[HSE06] monoclinic ZrO₂, Ca dopant on a Zr site paired with a Ti dopant on a Zr site, charge -1, spin 1/2, about C1 symmetry, nucleus: Ca with 7 O at 2.20 to 2.56 Å, part of the defect, 4.54 Å from the atom with the most spin (remark: this charge is never the stable one; the isotropic part lacks core polarization): isotropic ⁴³Ca hyperfine coupling a = -3.23 MHz, axial ⁴³Ca hyperfine coupling b (A∥ = a + 2b) = -0.76 MHz